Computed values

We ran PBEsol on Cu self-diffusion along the Σ5 (001) twist grain boundary in fcc Cu (remark: the same calculation in r2SCAN missed its lab check) and found that its E_m(V_Cu) along [310] is 0.17 eV, its E_m(V_Cu) along [-130] is 0.19 eV, its Cu self-interstitial migration energy along [310] is 0.20 eV and its Cu self-interstitial migration energy along [-130] is 0.20 eV.